Simulation summary

With PBEsol, we obtain for monoclinic AlInB4N3P3 in Cm, #8 a mean bond length at the Al site for 2-fold coordination of 1.873 Å and a mean bond length at the In site for 2-fold coordination of 2.097 Å.